Simulation summary

Ga3NO3 [P63/m], (0001) surface, 7.8 Å film by PBE+D3(BJ) → calculated VBM–CBM gap 0.76 eV
tetragonal HfTaC₂ (hafnium tantalum carbide) [P4/mmm], (110)-oriented surface, 6.8-Å-thick slab by optB88-vdW → calculated VBM–CBM gap 0.00 eV